Computed values

rhombohedral scandium aluminum nitride Sc$_{5}$Al$_{2}$N$_{7}$ (#166) was studied in PET-OMAD-S+D3(BJ) (machine-learned potential), where its bulk elastic modulus equals 227 GPa. Within r2SCAN meta-GGA, monoclinic ordered Si$_{0.5}$Ge$_{2.5}$N$_{4}$ (#6) (under biaxial strain of +1.5% in the (010) plane) (remark: doubtful) is found to have a harmonic average of the effective mass of holes over crystal directions of 3.069 m0.